DFT results

LiYAuAl (F-43m)
functional: DFT-PBEsol
compression modulus: 88 GPa

cubic Rh$_7$Ga (Fm$\bar{3}$m, No. 225)
functional: DFT (LDA)
DOS within ~0.2 eV of E$_F$: 1.066 states/eV per atom

monoclinic ZnCd$_2$O$_3$ (Cc, No. 9)
functional: DFT (LDA)
heat of formation: -1.4 eV per atom

hexagonal Ca$_4$N$_2$ClI (P$\bar{6}$m2, No. 187), -3% uniaxial strain parallel to [11$\bar{2}$0]
functional: DFT (LDA)
remark: without LO-TO splitting
ω$_{max}$(Γ): 525 cm^-1

orthorhombic ordered ZnTe$_{0.75}$Se$_{0.25}$ (Amm2, No. 38)
functional: DFT-r2SCAN
lowest zone-centre optic mode frequency (negative when imaginary): 13.35 cm^-1
ε$_∞$ (isotropic average): 7.071
directionally averaged long-wavelength refractive index: 2.659

Ni2B (I4/mcm)
functional: PET-OMAD-S (machine-learned potential)
remark: without LO-TO splitting
ω$_{max}$(Γ): 495 cm^-1

orthorhombic HfRuSi (Pnma, No. 62)
functional: DFT-r2SCAN
remark: without LO-TO splitting
ω$_{max}$(Γ): 410 cm^-1

tetragonal TaNO (I4$_1$md, No. 109)
functional: DFT-PBEsol
heat of formation: -1.9 eV per atom

trigonal CsLiZnF$_6$ (P312, No. 149)
functional: DFT-PBEsol
heat of formation: -2.0 eV per atom

rhombohedral PbCrF$_6$ (R$\bar{3}$, No. 148)
functional: DFT-PBEsol
lowest zone-centre optic mode frequency (negative when imaginary): 86.71 cm^-1

orthorhombic InAl$_4$SbAs$_4$ (Imm2, No. 44), (001)-plane biaxial strain: +1%
functional: AM05
E$_{strained}$ − E$_{unstrained}$: 1.437 meV/atom
mean in-plane stress σ$_∥$ (positive = tensile): 0.913 GPa

trigonal KGaAsH (P3m1, No. 156)
functional: PBEsol on HSE06 bands + spin-orbit coupling
300 K electron mobility averaged over x, y and z: 811.5 cm²/(V s)
electron mobility perpendicular to the c axis at 300 K: 1098 cm²/(V s)
electron mobility along the c axis at 300 K: 239.5 cm²/(V s)
one-third of the trace of the hole mobility tensor at 300 K: 98.23 cm²/(V s)
in-plane (ab) hole mobility at 300 K: 146.3 cm²/(V s)
c-axis hole mobility at 300 K: 2.047 cm²/(V s)